LiCoAsO4 [C2] | r²SCAN+U | heat of formation -1.7 eV/atom
sodium tantalum niobium oxide (Na2TaNbO6) [No. 146] | r2SCAN | heat of formation -2.8 eV/atom